DFT results

We ran r²SCAN on the point defect Ru_Rh (site 2 of 3) in orthorhombic Sr₂Rh₄InAs₃ (space group C222, No. 21) (1/12 substitution) and found that its average DOS within approximately ±0.4 eV of the Fermi level is 0.534 states/eV per atom. When SrCa2As2P (space group Amm2) is calculated with GGA-PBEsol, the average DOS within approximately ±0.4 eV of the Fermi level is 0.099 states/eV per atom and the ΔH_mix relative to Ca₃As₂P (P6̄2m) and Sr₃As₂P (P6̄2m) is 12.15 meV atom⁻¹. When Co6Ge2Si (space group P-62m) is calculated with r2SCAN+rVV10, the average DOS within approximately ±0.4 eV of the Fermi level is 0.849 states/eV per atom, the spin polarization near E_F is -70.90 % and the highest spin moment of any atom is 1.340 μB. We ran r²SCAN on the point defect O_N in orthorhombic Ta₂CN (space group Cmc2₁, No. 36) (1/8 substitution) and found that its average DOS within approximately ±0.4 eV of the Fermi level is 0.469 states/eV per atom. When the neutral point defect V_N in rhombohedral Mn₂AuN (space group R3̄m, No. 166) (supercell of 28 atoms) is calculated with GGA-PBEsol, the average DOS within approximately ±0.4 eV of the Fermi level is 0.648 states/eV per atom, the spin polarization near E_F is -34.80 %, the net spin magnetization integrated over the cell is 34.98 μB and the highest spin moment of any atom is 2.443 μB. When orthorhombic Mo₂N (space group Pmmn, No. 59) is calculated with r2SCAN-L, the average DOS within approximately ±0.4 eV of the Fermi level is 0.419 states/eV per atom. We ran GGA-PBEsol on tetragonal HfZr₂Zn₃ (space group P4/mmm, No. 123) and found that its average DOS within approximately ±0.4 eV of the Fermi level is 0.479 states/eV per atom. We ran GGA-PBEsol on tetragonal Zr₂Si₂TeSe (space group P4mm, No. 99) and found that its average DOS within approximately ±0.4 eV of the Fermi level is 0.179 states/eV per atom, its Voigt–Reuss–Hill shear modulus is 65.44 GPa, its isotropic Young's modulus in the Voigt–Reuss–Hill (VRH) scheme is 156.9 GPa, its elastic stiffness c11 is 219.2 GPa, its elastic stiffness c12 is 56.35 GPa and its elastic stiffness c13 is 58.84 GPa. When monoclinic SiGe₅C₄ (space group Cm, No. 8) is calculated with r²SCAN, the average DOS within approximately ±0.4 eV of the Fermi level is 0.082 states/eV per atom and the ΔH_mix relative to Ge₃C₂ (Imm2) and Si₃C₂ (Imm2) is -19.72 meV atom⁻¹. We ran r²SCAN on the point defect Nb_Mo in cubic V₂MoCr (space group Fm3̄m, No. 225) (1/8 substitution) and found that its average DOS within approximately ±0.4 eV of the Fermi level is 1.036 states/eV per atom. When the neutral point defect V_Ru in tetragonal RuAsO₄ (space group I4₁md, No. 109) (supercell of 24 atoms) is calculated with vdW-DF3-opt1, the average DOS within approximately ±0.4 eV of the Fermi level is 0.381 states/eV per atom. When Ti2ZrMoC4 (space group R3m) is calculated with AM05, the average DOS within approximately ±0.4 eV of the Fermi level is 0.302 states/eV per atom. We ran r²SCAN on tetragonal PdPtNi₂Ge₂ (space group P4mm, No. 99) and found that its average DOS within approximately ±0.4 eV of the Fermi level is 0.232 states/eV per atom. When the neutral point defect N_Ga (4-fold site) in rhombohedral Ba₆Ga₅N (space group R3̄c, No. 167) (supercell of 24 atoms) is calculated with DFT-LDA, the average DOS within approximately ±0.4 eV of the Fermi level is 0.585 states/eV per atom. When the neutral point defect Scᵢ in rhombohedral Sc₃Ag₃InSe₈ (space group R3̄m, No. 166) (supercell of 30 atoms) is calculated with r2SCAN+D3(BJ)-ATM, the average DOS within approximately ±0.4 eV of the Fermi level is 0.157 states/eV per atom. When the neutral point defect Ti_W in cubic TiNbWAl (space group F4̄3m, No. 216) (supercell of 32 atoms) is calculated with DFT-LDA, the average DOS within approximately ±0.4 eV of the Fermi level is 0.760 states/eV per atom. When tetragonal TiNiAl₂ (space group P4/mmm, No. 123) is calculated with DFT-LDA, the average DOS within approximately ±0.4 eV of the Fermi level is 0.576 states/eV per atom. We ran HISS on Ta substituting for Nb in NbW2Mo (space group Fm-3m) (12.5% Ta) and found that its average DOS within approximately ±0.4 eV of the Fermi level is 0.348 states/eV per atom. We ran HSE on the neutral point defect Sn_Fe (next to 8 Fe and 3 Sn) in trigonal Fe₅Sn (space group P3̄m1, No. 164) (supercell of 36 atoms) and found that its average DOS within approximately ±0.4 eV of the Fermi level is 0.274 states/eV per atom, its spin polarization near E_F is -17.82 % and its highest spin moment of any atom is 3.009 μB. When the neutral point defect Siᵢ in monoclinic Ca₃Cu₄Si₂ (space group C2/m, No. 12) (supercell of 27 atoms) is calculated with r2SCAN+rVV10, the average DOS within approximately ±0.4 eV of the Fermi level is 0.369 states/eV per atom. We ran GGA-PBEsol on the point defect Mn_Co in tetragonal Cr₂Rh₉Co (space group P4/mmm, No. 123) (1/4 substitution) and found that its average DOS within approximately ±0.4 eV of the Fermi level is 1.123 states/eV per atom, its spin polarization near E_F is 12.59 %, its net spin magnetization integrated over the cell is 17.19 μB and its highest spin moment of any atom is 3.025 μB. We ran optPBE-vdW on the neutral point defect Cr_Ir (site 2 of 2) in hexagonal TiCrIr₆ (space group P6̄m2, No. 187) (supercell of 24 atoms) and found that its average DOS within approximately ±0.4 eV of the Fermi level is 0.694 states/eV per atom, its spin polarization near E_F is -2.60 %, its net spin magnetization integrated over the cell is 1.346 μB and its highest spin moment of any atom is 1.878 μB. We ran LAK on the point defect I_S in 1T-TaS₂ (doped with 5.56% iodine) and found that its average DOS within approximately ±0.4 eV of the Fermi level is 0.287 states/eV per atom. When the neutral point defect V_In (site 2 of 2) in orthorhombic In₂NAs (space group Pmc2₁, No. 26) (supercell of 32 atoms) is calculated with HSE, the average DOS within approximately ±0.4 eV of the Fermi level is 0.182 states/eV per atom.